Computed values

Q: What does PET-MAD-S 1.6 (machine-learned potential) give for RbCaClBr2 (Cmcm)?
A: The lowest zone-center optical phonon frequency (negative if imaginary) is 44.50 cm-1.

Q: What does DFT-PBEsol give for Hf₄ZrTiN₄O₆ (Cm)?
A: The calculated minimum direct band gap is 2.428 eV.

Q: What does rVV10 give for CIN (R3m)?
A: The enthalpy of formation is 0.31 eV atom⁻¹.
Experiment gives it a formation enthalpy of 39.71 kcal/mol (298 K).

Q: What does DFT-PBEsol give for MnCo₂Ga₃ (P4/mmm) (at a pressure of 4 GPa)?
A: The net magnetic moment μ is 0.38 μB per atom.